- hcp cadmium (space group P6_3/mmc, no. 194), biaxial ε∥ = -1.5%, (0001) plane: PBEsol (remark: doubtful: the k-mesh, or the interpolation on it, may be too coarse; without LO-TO splitting) highest zone-center phonon frequency 98 cm⁻¹